DFT (r2SCAN) predicts that Mg$_6$Se$_5$S in P$\bar{6}$2m has an energy of formation of -1.48 eV/atom.

OFR2 predicts that Ge$_4$PbC$_3$ in P3m1 has an energy of formation of 0.76 eV/atom.

N12 predicts that the Mg-La-Cu-Au compound MgLaCuAu in R3m has an energy of formation of -0.39 eV/atom.

DFT (PBEsol) predicts that La$_2$InSi (lanthanum indium silicide) in Amm2 has an energy of formation of -0.59 eV/atom.

PET-OMat-S (machine-learned potential) gives Sn2Ge3Se2S3 in Cm an energy of formation of -0.28 eV/atom.

DFT (LDA) gives the Y-Rh-In-Al compound Y$_3$RhIn$_2$Al$_3$ in P$\bar{6}$2m an energy of formation of -0.72 eV/atom.

DFT (r2SCAN) predicts that the Ca-Ni-Zn compound CaNiZn$_4$ in P$\bar{6}$m2 has an energy of formation of -0.27 eV/atom.

BEEF-vdW predicts that Zn$_4$SSe$_2$Te in P4/mmm has an energy of formation of -0.35 eV/atom.